Calculated properties

Compound; Symmetry; System; Method; Result
Mn₂SbPSe₆; #146; 2D sheet, 2-layer-thick film; rVV10; "avg. NN distance rNN 2.462 Å; thickness excluding van der Waals radii 10.23 Å; average interlayer distance d 6.569 Å"
Ru3Co; C2/m; (001) surface, 4.6 Å film; PBEsol; "avg. NN distance rNN 2.495 Å; extent of the slab's atomic coordinates along the surface normal 2.759 Å; min. internuclear distance 2.490 Å"
IrSn₄ (110) surface; #68; 5.6 Å thick film; PBE; "avg. NN distance rNN 2.668 Å; extent of the slab's atomic coordinates along the surface normal 3.683 Å; min. internuclear distance 2.611 Å"
ZrTiVN₃ (11-20) surface; #156; 7.6 Å thick film; PBEsol; "avg. NN distance rNN 1.995 Å; extent of the slab's atomic coordinates along the surface normal 6.174 Å; min. internuclear distance 1.847 Å"
tin monoxide; #31; 2D sheet, 4-layer-thick film; rVV10; "avg. NN distance rNN 2.166 Å; thickness excluding van der Waals radii 20.41 Å; average interlayer distance d 5.906 Å"
brookite titanium dioxide (010) surface; #61; 9.3 Å thick film; PBE; "avg. NN distance rNN 1.848 Å; extent of the slab's atomic coordinates along the surface normal 8.888 Å; min. internuclear distance 1.790 Å"
Zn₅S₄Se (11-20) surface; #160; 5.8 Å thick film; PBE; "avg. NN distance rNN 2.314 Å; extent of the slab's atomic coordinates along the surface normal 4.427 Å; min. internuclear distance 2.275 Å"
boron arsenide; #194; 2D sheet, 4-layer-thick film; rev-vdW-DF2; "avg. NN distance rNN 1.956 Å; thickness excluding van der Waals radii 10.98 Å; average interlayer distance d 3.656 Å"
Ga₂Al₂SiO₈ (001) surface; #12; 14.9 Å thick film; PBEsol; "avg. NN distance rNN 1.783 Å; extent of the slab's atomic coordinates along the surface normal 14.23 Å; min. internuclear distance 1.740 Å"
HfMoAs₄ (010) surface; #8; 8.4 Å thick film; PBEsol; "avg. NN distance rNN 2.544 Å; extent of the slab's atomic coordinates along the surface normal 7.024 Å; min. internuclear distance 2.439 Å"
AlB2-type niobium diboride (10-11) surface; #191; 16.6 Å thick film; r2SCAN; "avg. NN distance rNN 1.978 Å; extent of the slab's atomic coordinates along the surface normal 15.20 Å; min. internuclear distance 1.701 Å"
pyrite iridium disulfide (001) surface; -; 8.5 Å thick film; PBEsol; "avg. NN distance rNN 2.285 Å; extent of the slab's atomic coordinates along the surface normal 7.038 Å; min. internuclear distance 2.234 Å"
AgCuBr₂ (11-20) surface; #160; 6.3 Å thick film; PBE; "avg. NN distance rNN 2.465 Å; extent of the slab's atomic coordinates along the surface normal 4.916 Å; min. internuclear distance 2.316 Å"
CdTiCl6; C2; sheet, 1 layer; PBE+D3(BJ); "avg. NN distance rNN 2.396 Å; thickness excluding van der Waals radii 2.798 Å; cell length a 6.400 Å"
CoCu₂; -; slab model of the (0001) surface, ~13 Å thick ({111} of the parent cubic lattice), outermost Cu replaced by Mg; PBE; "avg. NN distance rNN 2.520 Å; thickness excluding van der Waals radii 10.95 Å; nearest-neighbour distance from a substitution site to the rest of the slab 2.724 Å"
Zn₂SSe (11-20) surface; #160; 5.8 Å thick film; PBEsol; "avg. NN distance rNN 2.303 Å; extent of the slab's atomic coordinates along the surface normal 4.322 Å; min. internuclear distance 2.248 Å"
GaAlSb2; R3m; (11-20) surface, 4.4 Å film; PBE; "avg. NN distance rNN 2.645 Å; extent of the slab's atomic coordinates along the surface normal 2.798 Å; min. internuclear distance 2.642 Å"
Ba₂PCl (11-20) surface; #166; 11.4 Å thick film; LDA; "avg. NN distance rNN 3.068 Å; extent of the slab's atomic coordinates along the surface normal 8.895 Å; min. internuclear distance 3.030 Å"
In₄Te₃S; -; 2D sheet; PBEsol; "avg. NN distance rNN 2.687 Å; thickness excluding van der Waals radii 3.817 Å; cell length a 5.963 Å; lattice parameter b 8.360 Å; mean nearest-neighbour (NN) distance of sulfur for a coordination number of 3 2.555 Å; mean nearest-neighbour (NN) distance of tellurium for a coordination number of 3 2.857 Å"
BiSbS₃; #12; 2D sheet, 2-layer-thick film; PBE+D3(BJ); "avg. NN distance rNN 2.560 Å; thickness excluding van der Waals radii 15.34 Å; average interlayer distance d 8.866 Å"
cerium monosulfide (110) surface; #225; 16.1 Å thick film; PBE; "avg. NN distance rNN 2.815 Å; extent of the slab's atomic coordinates along the surface normal 14.19 Å; min. internuclear distance 2.733 Å"
IrO2; P42/mnm; (100) surface, 11.2 Å film; PBEsol; "avg. NN distance rNN 1.956 Å; extent of the slab's atomic coordinates along the surface normal 10.91 Å; min. internuclear distance 1.944 Å"
Bi₂InSbTe₆; #6; 2D sheet, 2-layer-thick film; PBE+D3(BJ); "avg. NN distance rNN 3.008 Å; thickness excluding van der Waals radii 17.43 Å; average interlayer distance d 10.01 Å"
K₂ClBr (11-20) surface; #166; 6.9 Å thick film; PBE; "avg. NN distance rNN 3.179 Å; extent of the slab's atomic coordinates along the surface normal 4.763 Å; min. internuclear distance 3.139 Å"